First-principles data

Formula  Space group  Case  Functional  Result
Ga4AlAs3Sb2  R3m  +1.2% biaxial strain in the (10-10) plane  PET-OMAD-S+D3(BJ) (machine-learned potential)  energy relative to the unstrained cell 2.554 meV/atom; mean in-plane stress, positive in tension 1.401 GPa
rock-salt MgSe  -  -3% uniaxial strain along [111], other dimensions held  PET-OMat-S (machine-learned potential)  energy relative to the unstrained cell 7.184 meV/atom; uniaxial stress, positive in tension -3.695 GPa